Computed values

Compound; Symmetry; Case; Method; Remark; Result
HfTa2C3 (hafnium tantalum carbide); Immm, No. 71; +2.25% biaxial strain in the (001) plane, other dimensions held; DFT-PBEsol; -; "mean nearest-neighbour (NN) spacing 2.265 angstrom; d_min(Ta–first shell) 2.259 angstrom; longest Ta bond length in the first coordination shell 2.295 angstrom"
wurtzite GaAs; P63mc; +3% biaxial strain in the (0001) plane; Tersoff (force field); -; softest optical mode frequency at q = 0 (negative if unstable) 102.4 cm-1
ordered ZnS0.5Se0.5; P3m1, No. 156; at 1 GPa; r2SCAN+D3(BJ); without LO-TO splitting; highest-frequency Γ mode without LO–TO splitting 345 cm-1
ordered Pt3Ga0.5Al0.5; P4/mmm, No. 123; at 1.5 GPa; DFT-PBE; -; DOS near EF (about ±0.2 eV) 0.624 states/eV per atom